Calculated properties

Calculations on Ti2CAs (R-3m) with RPA@r2SCAN yield a ΔH_f of -0.85 eV per atom.